Crystal & Space group & System & Method & Total energy with respect to the P3m1 configuration with 25% unlike-atom pairs [meV/atom] \\
\hline
ordered GaTe$_{0.25}$Se$_{0.5}$S$_{0.25}$ & No. 156 & P3m1 order with 0% unlike pairs & PBE+D3(BJ) & 0.110 \\